{"compound": "amorphous InGaZnO4 of low density (5.53 g/cm³)", "system": "In atom (with a share of the trapped electrons; neighbours O at 2.15, 2.16, 2.21 and 2.23 Å; nearest metal In at 2.89 Å; 2.04 Å from the defect) at an O vacancy (charge 0; the missing O was bonded to 2 In and 1 Ga; nearest metals In at 1.9 Å, In at 2.0 Å, Ga at 2.9 Å, Zn at 3.9 Å and Zn at 4.0 Å)", "method": "LAK on r2SCAN geometries", "remark": "such values missed their lab check, which had only other elements; a learned potential made the glass", "quadrupole coupling C_Q of ¹¹⁵In [MHz]": 223, "field-gradient asymmetry η": 0.75}
{"compound": "In2O3 in the amorphous phase", "system": "In atom (bonded to 6 O; to 5 O without the defect; 3.14 Å from the defect) at an O vacancy (charge +2; the missing O was bonded to 4 In; nearest metals In at 1.9 Å, In at 2.3 Å, In at 2.6 Å, In at 2.8 Å and In at 3.0 Å)", "method": "HSE06 on r2SCAN geometries", "remark": "such values missed their lab check, which had only other elements; a learned potential made the glass", "quadrupole coupling C_Q of ¹¹⁵In [MHz]": -223}